Simulation summary

Compound & Space group & System & Theory & Result \\
\hline
Co$_{7}$NiSi$_{16}$ & Fm$\bar{3}$m & isolated Ga solute atom & r²SCAN & heat of solution of Ga 0.40 eV; heat of solution of Ga at saturation 0.48 eV; change of volume by one atom of Ga 3.3 Å³ \\
FeCoNi$_{3}$ & Cm & - & r²SCAN & shear modulus 95 GPa; Young's modulus 248 GPa \\
ZrSnF$_{6}$ & P2/c & - & r2SCAN+rVV10 & bulk modulus 50 GPa \\
Pb$_{7}$SiO$_{16}$ & Immm & - & r²SCAN & net magnetic moment 0.00 μB/atom \\